formula, symmetry, method, result
Ca₃PbCdS₅, Cm, HSE06, calculated band gap 2.37 eV
Al₁₀C₃N₆, R3m, r2SCAN, E_f -1.06 eV atom⁻¹
Zr₂S(10-13), P6₃/mmc, r2SCAN+rVV10, surface energy 1.93 J/m²
Gd₁₀Lu₃Sc₃O₂₄, P-1, HSE06, "calculated smallest direct band-gap energy Eg,dir 5.73 eV; calculated fundamental gap including spin–orbit effects 5.52 eV"